Calculations on the (10-10) surface of WRh3 [P63/mmc] (14.1 Å film) with PBEsol yield a density of states within about 0.2 eV of the Fermi energy of 0.844 states/eV per atom.